## TaGdNaKO₅ (space group P4/nmm), (100)-oriented surface, 11.3 Å thick layer
HISS results
net moment: 0.78 μB per atom

## Ga₄Zn₇Ag (space group P3̄m1), neutral Ag monovacancy, 48 atoms per supercell, pure elements as reference
PET-OMat-S (machine-learned potential) results
remark: doubtful: it relaxed to a cell whose proportions differ from the given one's by over 8%
defect formation energy: 0.77 eV

## Al₂Ni (space group C2/m), (100)-oriented surface, 6.4 Å thick layer
DFT (LDA) results
surface energy: 1.33 J/m²

## Zn₉CuRu₂ (space group P4/mmm), neutral antisite Ru on the Zn sublattice (site 3 of 4), 48-site supercell
r2SCAN+SOC results
density of states within about 0.4 eV of the Fermi level: 0.476 states/eV per atom

## MoZr₂Hf₂C₅ (space group R3m), neutral C monovacancy (site 4 of 5), 30 atoms per supercell, pure elements as reference
MS-B86bl results
remark: doubtful: it includes the strain energy of another functional's geometry
defect formation energy: -0.66 eV

## NiAgRb₂F₆ (space group Fm3̄m), (110)-oriented surface, 5.9 Å thick layer
DFT-PBEsol results
electron affinity: 5.17 eV

## CuAg₅Au₆ (space group Immm), neutral interstitial Au, 36 atoms per supercell, pure elements as reference
SOGGA results
remark: doubtful: it includes the strain energy of another functional's geometry
defect formation energy: 1.64 eV

## ScNiAlN (space group P4/nmm), (100) surface, 5.0 Å film
PBEsol+DMFT results
largest lasting moment of a d shell in the paramagnet: 0.220 μB
largest instantaneous moment of a d shell: 1.000 μB
mass enhancement of the quasiparticles: 1.397

## TaMo₂TiS₈ (space group P6̄m2), Se on the S site (site 1 of 4), 12.5% Se doping
r2SCAN+rVV10 results
density of states within about 0.4 eV of the Fermi level: 0.303 states/eV per atom

## ordered InP₀.₈As₀.₂ (space group I4̄)
DFT-r2SCAN results
mean electron mass: 0.06 electron masses

## orthorhombic Al₆Mn, Ga on the Mn site, 1 in every 4 substituted
SevenNet-0 (machine-learned potential) results
substitution energy: 1.95 eV

## PtZr₃N (space group Cmcm), neutral N monovacancy, 30 atoms per supercell, pure elements as reference
DFT-PBEsol results
defect formation energy: 4.31 eV

## Zr2TiAu (space group P4/mmm), (110) surface, 8.8 Å film
DFT (LDA) results
work function: 4.09 eV

## Ir₅Ti₆ (space group Cmmm), (010)-oriented surface, 19.0 Å thick layer
DFT-PBEsol results
surface energy: 2.15 J/m²

## Cr₂CoSe₄ (space group C2/m), (110)-oriented surface, 6.8 Å thick layer
DFT-HSE06 results
remark: doubtful: it includes the strain energy of another functional's geometry
surface energy: 0.67 J/m²

## güggenite (Cu₂MgO₃), Cr on the Cu site, 1 in every 16 substituted
DFT-r2SCAN results
lattice constant a: 4.025 Å
lattice constant b: 9.338 Å
lattice constant c: 3.170 Å
mean distance from the doped site to its 4 nearest neighbours: 1.974 Å
change in volume per atom: -0.358 %

## karelianite (vanadium sesquioxide), Mo on the vanadium site, 1 in every 16 substituted
r2SCAN+rVV10 results
remark: doubtful
density of states within about 0.4 eV of the Fermi level: 0.441 states/eV per atom
spin polarisation near the Fermi level: 96.47 %
net spin moment of the cell: 27 μB
largest spin moment on one atom: 1.660 μB

## 2H-niobium diselenide, As on the Se site, 1 in every 16 substituted
r2SCAN+D3(BJ) results
lattice constant a: 3.467 Å
lattice constant c: 12.76 Å
mean distance from the doped site to its 3 nearest neighbours: 2.558 Å
change in volume per atom: -0.687 %

## ordered PbSn₂S₁.₅Se₁.₅ (space group P2/m), (110)-oriented surface, 7.2 Å thick layer
HSEsol results
calculated band gap: 0.88 eV

## GaPt₂Sc₂, slab model of the (100) surface, approximately 8 Å thick, indexed in the ordered unit cell, with Al on the outermost Ga sites
optB88-vdW results
work function: 4.50 eV

## CoRh₉Ir₂ (space group P4/mmm), neutral antisite Ir on the Co sublattice, 48 atoms per supercell, pure elements as reference
DFT-PBEsol results
remark: not the ground state
defect formation energy: -0.32 eV

## H₃OBr, neutral O monovacancy in a sheet, 35 atoms per supercell, pure elements as reference
MACE-MPA-0+D3(BJ) (machine-learned potential) results
defect formation energy: 4.76 eV

## InNi₂Np₂ (space group P4/mbm), (100)-oriented surface, 3.5 Å thick layer
DFT-PBEsol results
remark: not the ground state
work function: 2.93 eV

## Pb₂CGe (space group R3m), (112̄0)-oriented surface, 6.1 Å thick layer
PBEsol+D3(BJ) results
remark: doubtful: it includes the strain energy of another functional's geometry
surface energy: 0.12 J/m²